Formula  Space group  Case  Theory  Remark  Result
baddeleyite-type hafnium(IV) oxide  -  (Si_{Hf} + Si_{Hf}) complex, μ_tot(q = -1) = 1 μB, μ_tot(q = -2) = 0 μB  HSE  one charge is never the lowest (negative U); such energies were too low in their lab check  vertical optical ionization energy, electron to the conduction band, initial charge state -2 2.29 eV
Si  Fd-3m  interstitial Pt at the perfect 60° dislocation, Burgers vector 1/2⟨110⟩, line along ⟨110⟩, glide plane (111), core structure: glide set, with a 5/7 ring and its core atoms paired along the line, one defect per 15.4 Å of line  r²SCAN  this method missed its lab check  defect–dislocation binding energy at EF = EV + 0.21 eV, positive for attraction 1.46 eV; defect–dislocation binding energy at EF = EV + 0.34 eV, positive for attraction 1.46 eV